Crystal; Symmetry; Case; Method; Result
AuCuInZr₃; P4/mmm; 1/1 SL; DFT-LDA; D(E) averaged from about 0.4 eV below to about 0.4 eV above E_F 0.937 states/eV per atom
Mo₃Si₂W₃; R32; 1/1 SL; vdW-DF3-opt1; formation energy from the elements -0.19 eV atom⁻¹